Computed values

1. Ti₄Ir₃RhSb₄ (space group P-43m, no. 215): DFT-LDA electron effective mass 0.63 m_0
2. PtAu5 (space group C2/m): WC electronic density of states near the Fermi level (within about 0.2 eV) 0.349 states/eV per atom
3. Cd₄Zn₃S₆Se (space group R3m, no. 160), -0.5% biaxial strain in the (0001) plane: DFT (r2SCAN) computed min. direct gap 1.184 eV
4. La₂Ir₂Cu (space group Immm, no. 71): hybrid DFT (HSE06) electronic density of states near the Fermi level (within about 0.2 eV) 0.448 states/eV per atom
5. Co₃N (space group P6₃22, no. 182): PET-OMat-S (machine-learned potential) (remark: without LO-TO splitting) highest-frequency Γ mode without LO–TO splitting 549 1/cm
6. Ga₅P₄As (space group I-4m2, no. 119): PET-OMAD-S (machine-learned potential) G_VRH 43.80 GPa, VRH-averaged elastic modulus E 110.1 GPa, C11 142.6 GPa, C12 28.06 GPa, C13 55.41 GPa, C33 114.6 GPa
7. Ni₂SnIn (space group P4/mmm, no. 123): HSE12s ΘD (elastic) 284.0 K
8. Al₄GeO₈ (space group C2/m, no. 12): TASK hole effective mass mh* harmonically averaged over directions 4.687 m_0
9. BaCdO₂ (space group R-3m, no. 166): DFT (r2SCAN) hole effective mass mh* harmonically averaged over directions 0.932 m_0
10. Ti₃SeO₅ (space group P31m, no. 157): DFT-LDA (remark: doubtful) electron effective mass 1.77 m_0
11. ScGaAl₂N₄ (space group Cmmm, no. 65), at 4 GPa: r2SCAN+rVV10 computed min. direct gap 2.738 eV
12. LaZnPO (space group R-3m, no. 166): r2SCAN+D3(BJ) (remark: without LO-TO splitting) highest-frequency Γ mode without LO–TO splitting 420 1/cm